DFT results

[r2SCAN with half a core hole] am-InGaZnO4, O atom (neighbours Zn at 1.94 Å (which has 5 O), Zn at 2.06 Å (4 O), In at 2.08 Å (5 O), In at 2.17 Å (5 O)), quenched, defect-free, sample ID 1, 1 eV broadening applied, energy calibrant: measured ZnO peak (remark: not checked against measurements; a learned potential made the glass): X-ray absorption cross-section σ at O K-edge peak 1 of 3 = 0.88 Mb, oxygen K-edge photoabsorption cross section at peak 2 of 3 = 0.90 Mb, O K-edge XAS peak height (absolute cross section, 3rd of 3 peaks) = 0.97 Mb